DFT results

hybrid DFT (HSE06) predicts that Mg2Y6N [Fm-3m, #225] (ε_biax = -2.4% in the (001) plane) has a calculated electronic band gap of 0.00 eV.
WC predicts that LuTi2Ir2 [I4/mmm] has a calculated electronic band gap of 0.00 eV.
r²SCAN+SOC gives Ta2HfC [P63/mmc, #194] (P = 15 GPa) a calculated electronic band gap of 0.00 eV.
DFT-PBEsol gives Y3TiCo8 [R3m, #160] (P = 2.5 GPa) a calculated electronic band gap of 0.00 eV.